tungsten silicide WSi2 [I4/mmm], stoichiometric compound by RPBE + transition-state theory with r²SCAN vibrations (remark: the same calculation in r2SCAN missed its lab check on diffusion in compounds; may not be converged with the cell's size; a lower path may exist) → Arrhenius activation energy at 300 °C of the net-transport (not tracer) diffusivity of Si (in the basal plane) 2.34 eV, log10 of the net-transport (not tracer) diffusivity of Si in cm²/s at 100 °C (in the basal plane) -32.7, log10 of the net-transport (not tracer) diffusivity of Si in cm²/s at 300 °C (in the basal plane) -21.7, log10 of the net-transport (not tracer) diffusivity of Si in cm²/s at 400 °C (in the basal plane) -18.6